Al2PAs (space group Pmn21), neutral H interstitial, 32-atom cell, from the pure elements by r2SCAN (remark: doubtful: it includes the strain energy of another functional's geometry) -> formation energy E_f 2.33 eV